Computed values

Within DFT-PBEsol, Nb8Co3Cu (space group #21) is found to have an electronic DOS in a window of about ±0.4 eV centered on the Fermi energy of 1.038 states/eV per atom.

Na2VS2F (space group #12) (at 8 GPa) was studied in DFT-PBEsol, where its electronic DOS in a window of about ±0.4 eV centered on the Fermi energy equals 0.344 states/eV per atom and its maximum local spin moment equals 0.774 Bohr magnetons.

Within DFT-PBEsol, NbPtGe (space group #62) is found to have an electronic DOS in a window of about ±0.4 eV centered on the Fermi energy of 0.642 states/eV per atom, a Voigt–Reuss–Hill shear modulus of 65.19 GPa, a VRH Young's modulus of 177.6 GPa, a νH of 0.363, a polycrystalline P-wave velocity of 4.882 km s⁻¹ and an isotropic aggregate VS of 2.267 km s⁻¹.

Sn3GeSi8 (space group #8) (-2.25% uniaxial strain along [001]) was studied in DFT (LDA), where its electronic DOS in a window of about ±0.4 eV centered on the Fermi energy equals 0.107 states/eV per atom, its E(ε) − E(0) equals 3.967 meV atom⁻¹ and its uniaxial tensile stress (negative in compression) equals -2.359 GPa.

HfMoZr4N6 (space group Pm) (+2.4% uniaxial strain along [001], other dimensions held) was studied in HISS+SOC, where its electronic DOS in a window of about ±0.4 eV centered on the Fermi energy equals 0.256 states/eV per atom.

Within LAK, MnAl12 (space group Im-3) (+1.5% biaxial strain in the (001) plane, other dimensions held) is found to have an electronic DOS in a window of about ±0.4 eV centered on the Fermi energy of 0.271 states/eV per atom.

Within DFT-PBEsol, Zr4HfAlN6 (space group #12) (+0.5% biaxial strain in the (001) plane) is found to have an electronic DOS in a window of about ±0.4 eV centered on the Fermi energy of 0.279 states/eV per atom, an E(ε) − E(0) of 0.688 meV atom⁻¹ and an average in-plane stress (tensile positive) of 1.847 GPa.

TaCoNiGa (space group #216) was studied in DFT-HSE06, where its electronic DOS in a window of about ±0.4 eV centered on the Fermi energy equals 0.632 states/eV per atom.

CaTaO2 (space group #12) (on the lattice of CaVO2) was studied in DFT-PBEsol, where its electronic DOS in a window of about ±0.4 eV centered on the Fermi energy equals 0.360 states/eV per atom.

Within DFT-PBEsol, Sc6NiPt3Cu6 (space group #174) (at 1.5 GPa) is found to have an electronic DOS in a window of about ±0.4 eV centered on the Fermi energy of 0.694 states/eV per atom.

C20H20AsF6O4S12 (space group P-1) (at 3 GPa) was studied in PBEsol+D3, where its electronic DOS in a window of about ±0.4 eV centered on the Fermi energy equals 0.067 states/eV per atom.

MgCdRh8Zn4Si2 (space group #139) was studied in HISS, where its electronic DOS in a window of about ±0.4 eV centered on the Fermi energy equals 0.228 states/eV per atom.